Calculations on a surface W atom (bonded to 10 W, and to N of the adsorbate; 0.1 Å above the adsorbate-free surface's top heavy atom) beside intact adsorbed trimethyl(pyrrolidino)silane on clean W(110) surface (surface concentration Γ = 0.88 nm⁻²) with r2SCAN+rVV10 yield a shortest bond length W-W of 2.75 Å, a longest bond length W-W of 3.20 Å and a bond length W-N (to the adsorbate) of 2.48 Å.